Simulation summary

compound	space group	case	functional	result
rhombohedral In2O3	-	Sn dopant on an In site, 1 in 16	r2SCAN+rVV10	substitution energy 0.6 eV
SnSi3	Pmma	(100) surface, 4.0 Å film, hydrogen-capped	r2SCAN	electron affinity (EA) 3.1 eV
ZrTiSi4	Pm	-	revPBE	DOS within ~0.4 eV of E_F 0.278 states/eV per atom
Co4Pt2TiNiAl8	Imm2	-	vdW-DF-C09	average volume per atom 13 Å³ per atom
GaAlInP3	No. 156	(11-20) slab, 5.9 Å film	r2SCAN+D3(BJ)-ATM	E_surf 1.0 J m-2
MgZnSe2	No. 160	-	LDA	lattice constant a 4.041 Å; unit-cell parameter c 19.94 Å
PtPd	I41/amd	(110) surface, 9.8 Å film	PBE	vacuum work function 5.1 eV
In3GaAl2N6	No. 8	-	r2SCAN	lattice constant a 17.48 Å; unit cell dimension b 3.312 Å; unit-cell parameter c 5.387 Å; density ρ 5.881 g/cc; mean nearest-neighbor separation 1.959 Å; lattice angle β of the conventional cell 90.14 deg